Computed values

clean monoclinic ZrO₂(1̄11) slab, C atom (in C9H24HfN3; bonded to 2 H, N and C; one of 3 alike) of the adsorbed product of the step Hf(NEtMe)4 → Hf(NEtMe)3* + NEtMe*, areal coverage of 0.75 per square nanometer by r2SCAN+rVV10 (remark: the product may have lower forms) => bond length C-H 1.10 Å, bond length C-N 1.46 Å, bond length C-C 1.53 Å, height above the adsorbate-free surface's top heavy atom 2.3 Å